Computed values

V2MoRe (Fm-3m, No. 225), spin-orbit: if heavy | the bands' velocities (r²SCAN, with PBEsol's spin-orbit correction) | ωp (r2SCAN + SOC correction, if any) 6.75 eV
TaZn3 (Pm-3m, No. 221), spin-orbit: if heavy | the bands' velocities (r²SCAN, with PBEsol's spin-orbit correction) | ωp (r2SCAN + SOC correction, if any) 4.74 eV
Rb3Au3Zn4 (P-3m1, No. 164) | the bands' velocities (r²SCAN, with PBEsol's spin-orbit correction) | ωp (r2SCAN + SOC correction, if any) 4.41 eV
LuMg2N2 (P-3m1, No. 164), spin-orbit: if heavy | the bands' velocities (r²SCAN, with PBEsol's spin-orbit correction) | ωp (r2SCAN + SOC correction, if any) 2.91 eV